Simulation summary

| Crystal | System | Theory | Remark | Shift of the conduction band edge on doping (aligned at the host's cores) [eV] | Spectral weight kept by the conduction band edge [%] | Share of the conduction band edge on Hg [%] | Spin splitting of the conduction band edge (minority minus majority) [eV] |
|---|---|---|---|---|---|---|---|
| Hg-substituted GaN (P63mc, Ga-site dopant fraction 1.39%, dopant density 6.1×10²⁰ cm⁻³) | neutral dopants in a periodic supercell, undoped r2SCAN lattice parameters, without SOC | TASK on r2SCAN geometries | not checked against measurements; its carriers are neither clearly free nor bound | -0.027 | 99 | 1.8 | 0.018 |